Calculated properties

Crystal  Symmetry  Functional  Calculated band gap [eV]  observed
Cs<sub>2</sub>KYF<sub>6</sub>  Fm-3m, #225  r²SCAN0  10.09  -
CoO(OH)2  P212121  r²SCAN+U+rVV10  1.29  -
Cs2Se  P42/mnm  PBE  1.04  -
AgAsSeS  Cc, #9  HSE06  1.05  -
YBS3  R-3c  HSE06  3.18  -
Li<sub>2</sub>TlMgBr<sub>6</sub>  P-1, #2  r²SCAN+rVV10  1.22  -
Ba<sub>2</sub>AgReO<sub>6</sub>  Fm-3m, #225  HSE06  2.20  -
half-Heusler LiMgBi  -  HSE06  1.09  band gap = 0.4 eV (antifluorite type)